Calculated properties

With MACE-MPA-0 (machine-learned potential), we obtain for Mn2FeNi9 (P-3m1) a mean atomic volume of 11.3 Å^3/atom.
Calculations on rock-salt CaO (Fm-3m) (+1.6% biaxial strain in the (111) plane, other dimensions held) with r²SCAN yield a calculated band-gap energy of 4.17 eV. In the lab, unstrained CaO (Fm-3m) shows a band gap of 7.03 eV.
Calculations on BAl2As2Sb (Pm, #6) with r²SCAN yield a mean atomic volume of 21.4 Å^3/atom.
Calculations on Al3BP3As (Pmm2, #25) ((001)-plane biaxial strain: +1.5%) with DD-RSH-CAM yield a calculated minimum vertical band gap of 1.580 eV.
With GGA-PBEsol, we obtain for TaRuRh2 (P4/mmm, #123) a K0 of 298 GPa.
With HSE, we obtain for Zn2SnSeS3 (Cm) a highest zone-center phonon frequency of the computed cell of 350.7 1/cm and an E_mix (ref. Zn2SnSe4 and Zn2SnS4, both I-42m) of 2.855 meV per atom.
With r²SCAN, we obtain for Y2GeO5 (Cmc21) (on the lattice of Bi2GeO5) a calculated band-gap energy of 3.35 eV.
Calculations on ordered Ge0.4Sn0.6S1.4Se0.6 (P3m1, #156) (lattice fixed to that of Ti2Sn3S7Se3) with HSE06+D3(BJ) yield a calculated minimum vertical band gap of 1.451 eV.
Calculations on Ba2SrHf3O9 (P-3m1) with GGA-PBEsol yield a mass density of 8.123 g/cm3, a mean nearest-neighbour distance of 2.238 angstrom, a lattice parameter a of 5.857 angstrom, a cell parameter along the c axis of 7.168 angstrom and an average nearest-neighbor distance at the 6-coordinate Hf site of 2.070 angstrom.
With HSE, we obtain for ordered GaP0.8Sb0.2 (Cm, #8) a calculated minimum vertical band gap of 1.550 eV.
Calculations on Ga3AlPBi3 (Pmm2, #25) with mTASK yield an electronic DOS in a window of about ±0.2 eV centered on the Fermi energy of 0.013 states/eV per atom.
Calculations on SrAl2 (P4/nmm, #129) with r2SCAN+D3(BJ) yield a mean atomic volume of 25.7 Å^3/atom.